Computed values

Q: What does r²SCAN give for MnNi₄Sb (space group C2/m, No. 12)?
A: The ⟨q_Bader⟩(Mn) is 0.68 e, the ⟨q_Bader⟩(Ni) is -0.20 e and the ⟨q_Bader⟩(Sb) is 0.11 e.

Q: What does r²SCAN give for Ba₆Ag₂P (space group P2₁/c, No. 14)?
A: The ⟨q_Bader⟩(Ba) is 0.90 e, the ⟨q_Bader⟩(Ag) is -1.72 e and the ⟨q_Bader⟩(P) is -1.96 e.

Q: What does r²SCAN give for Ba₃Al₂Sn₂ (space group Immm, No. 71)?
A: The ⟨q_Bader⟩(Ba) is 1.20 e, the ⟨q_Bader⟩(Al) is 0.09 e and the ⟨q_Bader⟩(Sn) is -1.89 e.

Task: estimate the r²SCAN result for PtInGa (space group Pnma, No. 62).
Answer: ⟨q_Bader⟩(Pt) -1.33 e, ⟨q_Bader⟩(In) 0.72 e and ⟨q_Bader⟩(Ga) 0.61 e

Q: What does r2SCAN+rVV10 give for NaMnUSe₄ (space group Imma, No. 74)?
A: The ⟨q_Bader⟩(Na) is 0.84 e, the ⟨q_Bader⟩(Mn) is 1.20 e, the ⟨q_Bader⟩(U) is 1.99 e and the ⟨q_Bader⟩(Se) is -1.01 e.

Task: estimate the r²SCAN result for Mg2Ag2Sn (space group P4/mbm).
Answer: ⟨q_Bader⟩(Mg) 1.56 e, ⟨q_Bader⟩(Ag) -1.32 e and ⟨q_Bader⟩(Sn) -0.48 e

Q: What does r²SCAN give for MgIrB (space group P6₂22, No. 180)?
A: The ⟨q_Bader⟩(Mg) is 1.63 e, the ⟨q_Bader⟩(Ir) is -1.41 e and the ⟨q_Bader⟩(B) is -0.22 e.

Q: What does r2SCAN+rVV10 give for CsKCdI₄ (space group P2₁/m, No. 11)?
A: The ⟨q_Bader⟩(Cs) is 0.84 e, the ⟨q_Bader⟩(K) is 0.84 e, the ⟨q_Bader⟩(Cd) is 0.79 e and the ⟨q_Bader⟩(I) is -0.62 e.

Q: What does r²SCAN give for Ba7Au4P (space group Cm)?
A: The ⟨q_Bader⟩(Ba) is 1.15 e, the ⟨q_Bader⟩(Au) is -1.54 e and the ⟨q_Bader⟩(P) is -1.91 e.

Task: estimate the r2SCAN+rVV10 result for orthorhombic BiSbSe₃.
Answer: ⟨q_Bader⟩(Bi) 1.13 e, ⟨q_Bader⟩(Sb) 1.01 e and ⟨q_Bader⟩(Se) -0.71 e

Task: estimate the r2SCAN+rVV10 result for RbInSn₂Cl₆ (space group C2/c, No. 15).
Answer: ⟨q_Bader⟩(Rb) 0.88 e, ⟨q_Bader⟩(In) 0.78 e, ⟨q_Bader⟩(Sn) 1.26 e and ⟨q_Bader⟩(Cl) -0.70 e

Q: What does r²SCAN give for LiNbO3-type PbZnO3 (space group R3c)?
A: The ⟨q_Bader⟩(Pb) is 2.12 e, the ⟨q_Bader⟩(Zn) is 1.36 e and the ⟨q_Bader⟩(O) is -1.16 e.